Calculations on the ZrGe (001) surface [#225] (21.6 Å thick layer) with r2SCAN meta-GGA yield a density of electronic states g(E) within roughly 0.2 eV on either side of the Fermi level of 0.177 states/eV per atom.